Computed values

| Formula | System | Method | Remark | Lattice constant [Å] | Change in the electrostatic potential discontinuity, top-side minus bottom-side vacuum [mV] | Switchable 2D polarisation (half the magnitude of the change in vertical dipole per unit area) [pC/m] |
|---|---|---|---|---|---|---|
| PtSSe(Se-Pt-S)/HfS2 on sliding AbC AcB → AbC BaC, PtSSe on top and its atoms listed from the bottom | site order bottom to top, uppercase = anion, coherently strained layers | rev-vdW-DF2 | not checked against measurements | 3.622 | -108.0 | 0.478 |